Calculated properties

## hexagonal Pr(OH)3
DFT-HSE06 results
remark: 4f levels left out
theoretical electronic band gap: 5.4 eV

## LiZnNb3O9 (lithium zinc niobium oxide) (Cc)
DFT-r2SCAN results
ρ: 5.06 g cm⁻³
cohesive energy Ec: 6.09 eV per atom